{"formula": "MoO2Cl2 adsorbed on Mo-precovered (17.7 nm⁻²) Si-terminated Mo3Si(110)", "case": "1.35 nm² cell", "xc": "RPBE//rev-vdW-DF2", "remark": "the same calculation in rev-vdW-DF2 missed its lab check on clean surfaces; an adsorbed state may be short-lived; it may split as it lands", "adsorption energy (negative if bound) [eV]": -5.58}
{"formula": "antipolar Pbca Hf0.5Zr0.5O2 (001) slab in vacuum (6 cation layers)", "case": "indexed on a 10.0 × 5.2 × 5.1 Å cell, Hf and Zr in alternate planes, bare, doped with 2 N for O and 1 O vacancy per 53 Å² cell, dopants in the middle layers", "xc": "PBEsol on r2SCAN+rVV10 geometries", "remark": "not checked against measurements; the doped film is only metastable; includes a lasting rearrangement of the host; includes a rearrangement of a face", "solution energy (taking up NH3 and giving off H2O) [eV per N]": 2.706, "magnitude of the change on doping in the vacuum-level step [eV]": 0.44}
{"formula": "SiHCl3 on Ge(100)-(2×1) where every dimer carries one OH on one atom and one H on the other, the OH always on the same side of the row", "case": "coverage 0.78 per nm², intact", "xc": "RPBE-D3//r2SCAN+rVV10", "remark": "not checked against measurements; at best metastable, as a reacted form is lower in r2SCAN+rVV10", "adsorption energy (negative if bound) [eV]": -0.29}
{"formula": "Si(001)-(2×1):H surface (termination intact outside the sites involved)", "case": "band of the Si-H stretch of SiH bonded to three Si (one mode per cell) at the reacting site after the step H2O(g) → OH* + H* (at the two atoms of one dimer (bare Si and bare Ge)), 2.4 nm² cell", "xc": "rev-vdW-DF2", "remark": "the product may have lower forms", "harmonic wavenumber [cm-1]": 2060}
{"formula": "rutile GeO2", "sg": "P42/mnm", "case": "Al on Ge's site next to Sb on Ge's site, charge 0, atom: Al with 6 O at 1.85 to 1.92 Å, part of the defect", "xc": "HSE06 ΔSCF on r2SCAN geometries", "remark": "such values missed their lab check, which had only other elements", "core-level Al 2p binding-energy shift (relative to Al on Ge's site at charge -1) [eV]": 0.40}
{"formula": "parallel bilayer of boron phosphide in Ab Ab stacking", "case": "sites lettered from the bottom, anions in capitals", "xc": "optB86b-vdW", "remark": "not checked against measurements", "energy relative to Ab Bc stacking [meV per unit cell]": 55.16, "interlayer spacing between the facing atomic planes [Å]": 4.072}
{"formula": "vacancy of B beside O on N's site in free-standing monolayer h-BN", "xc": "HSE06", "remark": "a lower bound, as the guest's own compounds aren't counted; not checked against measurements", "formation energy when neutral (B-rich, with O from O2 gas) [eV]": 2.97, "formation energy when neutral (N-rich, with O from O2 gas) [eV]": 2.97}
{"formula": "O3≡Si• dangling bond near the SiO2/Si(110) interface", "case": "4.3 Å into the amorphous SiO2 from interface 2, total charge 0, reaction: Si-H + HCl → Si-Cl + H2", "xc": "HSE06", "remark": "one path at one site in one model; not checked against measurements", "energy of the transition state relative to the neutral passivated site alone and HCl in the gas [eV]": 2.32, "energy of the final state relative to the neutral passivated site alone and HCl in the gas [eV]": -0.24, "reaction energy from separated reactants to separated products [eV]": -0.40}
{"formula": "bare Cu(111)", "case": "band of the antisymmetric Cu-O stretch of O bonded to three Cu (2 modes per cell) at the reacting site after the step MoO2Cl2 → MoOCl2* + O*, 0.9 nm² cell", "xc": "PBEsol", "remark": "not checked against measurements; the product may have lower forms", "infrared intensity (per cell, field normal to the surface) [km/mol]": 0.0}
{"formula": "amorphous In-Ga-O with In:Ga = 1:2", "case": "H atom (of a hydroxyl; nearest O at 1.003 and 1.59 Å; its O has Ga at 1.85 Å (which has 4 O), In at 2.20 Å (6 O)) at interstitial H (charge +1; as a hydroxyl; nearest metals Ga at 2.4 Å, Ga at 2.5 Å, In at 2.6 Å, Ga at 2.9 Å and In at 3.3 Å)", "xc": "HSE06 on r2SCAN geometries", "remark": "such values missed their lab check, which had only other elements; a learned potential made the glass; includes a lasting rearrangement of the glass", "quadrupole coupling C_Q of ²H [MHz]": 0.185, "field-gradient asymmetry η": 0.10}
{"formula": "α-cristobalite SiO2(101) surface with 4.9 single silanol groups per nm²", "case": "band of the bend of CH bonded to two C and Hf (mixed with the bend of OH bonded to Si; skeletal bend at CH bonded to two C and Hf; the 5th highest in wavenumber of 5 such; 9 modes per cell) at the reacting site after the step O-Hf(C5H5)2Cl* + H2O → O-Hf(C5H5)2(OH)* + HCl (earlier: HfCp2Cl2 binds at O-H and loses Cl as HCl), 1.6 nm² cell", "xc": "r2SCAN+rVV10", "remark": "not checked against measurements; the product may have lower forms", "infrared intensity (per cell, field normal to the surface) [km/mol]": 77}
{"formula": "amorphous indium gallium zinc oxide with an atomic ratio of In:Ga:Zn = 3:2:1", "case": "O vacancy (charge +1; the missing O was bonded to 3 In and 1 Ga; nearest metals Ga at 1.5 Å, In at 1.9 Å, In at 2.3 Å, In at 2.9 Å and Ga at 3.7 Å)", "xc": "HSE06", "remark": "not checked against measurements; a learned potential made the glass", "energy relative to the mean of the two neighbouring charge states (positive if this form is never stable) [eV]": 1.36}
{"formula": "cubic Co", "sg": "Fm-3m, #225", "case": "atomic fluorine adsorbed on the (111) surface, unreconstructed, with the B step (close-packed, with a triangular microfacet), on the vicinal (332) surface with terraces 11.3 Å wide, one F per 7.3 Å of step", "xc": "r2SCAN+rVV10 on rescaled PBEsol geometries", "remark": "this method missed its lab check", "binding energy to the step (from its best terrace site to its best step site, positive if it gathers at steps) [eV]": 0.49, "change in the step energy per length (on moving the F from the terrace to the step) [meV/Å]": -66, "log10 of the ratio of its best step site's occupancy to its best terrace site's (dilute Boltzmann estimate at 25 °C)": 8.2, "log10 of the ratio of its best step site's occupancy to its best terrace site's (dilute Boltzmann estimate at 200 °C)": 5.2, "log10 of the ratio of its best step site's occupancy to its best terrace site's (dilute Boltzmann estimate at 400 °C)": 3.6}
{"formula": "hexagonal La2O3", "case": "germanium dopant on a lanthanum site paired with a germanium dopant on a lanthanum site, charge +1, spin 1/2, about C1 symmetry, nucleus: Ge with 3 O at 1.80 to 1.87 Å, part of the defect and with the most spin", "xc": "HSE06", "remark": "this charge is never the stable one; the isotropic part lacks core polarization", "isotropic ⁷³Ge hyperfine coupling a [MHz]": -616, "axial ⁷³Ge hyperfine coupling b (A∥ = a + 2b) [MHz]": -19.3}
{"formula": "reaction Mo(C6H6)2* → Mo(cyclo[CCHCHCHCHCH])(C6H6)* + H* on Mo(321) precovered with 10.8 H per nm²", "case": "1.67 nm² cell", "xc": "RPBE//rev-vdW-DF2", "remark": "the clean surface was searched harder than the layer; it binds differently on the clean surface", "energy of the transition state less that on the clean surface, both relative to the gas [eV]": 2.55}
{"formula": "cubic C", "sg": "Fd-3m, #227", "case": "boron substitutional paired with a magnesium substitutional, charge +1, spin 1, about C3v symmetry, nucleus: Mg with 1 B at 1.87 Å and 11 C at 1.92 to 2.57 Å, part of the defect, 1.92 Å from the atom with the most spin", "xc": "HSE06", "quadrupole coupling eQVzz/h of ²⁵Mg [MHz]": -1.31, "field-gradient asymmetry η": 0.00, "net spin on the atom (in its Voronoi cell) [electrons]": 0.116, "net s spin on the atom (in its PAW sphere) [electrons]": -0.015, "net p spin on the atom (in its PAW sphere) [electrons]": 0.065, "net d spin on the atom (in its PAW sphere) [electrons]": 0.039}